## PtAg<sub>2</sub>Cl<sub>2</sub>F<sub>4</sub> [C2/m]
r²SCAN shifted to the HSE06 gap results
refractive index at long wavelengths: 2.06
electronic permittivity: 4.24
refractive index at 589 nm: 2.16
birefringence at long wavelengths: 0.154
birefringence at 589 nm: 0.187
onset of direct absorption at 1 per μm: 2.96 eV

## CsTmMo2O8 [P-3m1]
r²SCAN shifted to the HSE06 gap results
refractive index at long wavelengths: 1.77
electronic permittivity: 3.12
refractive index at 589 nm: 1.80
birefringence at long wavelengths: 0.033
birefringence at 589 nm: 0.035
Abbe number: 32

## scheelite-type MoCaO<sub>4</sub>
r²SCAN shifted to the HSE06 gap results
refractive index at long wavelengths: 2.06
electronic permittivity: 4.23
refractive index at 589 nm: 2.11
birefringence at long wavelengths: 0.061
birefringence at 589 nm: 0.066
Abbe number: 29
expt.: refractive index = 1.974 (powellite, tetragonal, at 589 nm), size of the birefringence = 0.011 (powellite, at 589 nm)

## SrV<sub>2</sub>P<sub>4</sub>O<sub>14</sub> [P-1]
r²SCAN+U shifted to the HSE06 gap results
refractive index at long wavelengths: 1.69
electronic permittivity: 2.85
refractive index at 589 nm: 1.71
birefringence at long wavelengths: 0.059
birefringence at 589 nm: 0.068
Abbe number: 41